Simulation summary

compound  symmetry  case  method  result
Zn7BeTeSe7  P1  -  r2SCAN  decomposition energy (negative if stable) 18 meV atom⁻¹
FeCu2S3  #62  -  r2SCAN  V/N 18.0 Å^3/atom
Cu2Ge2Te3 (0001)  #166  -  r2SCAN  surface energy per unit area 0.15 J m-2
Zn4Ru3Ni9Ba7KGeAs15 (0 0 1)  #25  slab: large  r2SCAN  r²SCAN adsorption energy of CO -0.24 eV
Sc2RbB2O2  #164  -  r2SCAN  shear modulus G 78 GPa; Young's modulus 195 GPa
Ti2AlGaCs2O8  #4  -  r2SCAN  density 3.75 g/cm³; decomposition energy (negative if stable) 1 meV atom⁻¹; cohesive energy Ec 5.70 eV/atom
PdBa (10-12)  #194  -  PBEsol  surface energy per unit area 0.68 J m-2
Al2PI3  #122  -  r2SCAN  B0 20 GPa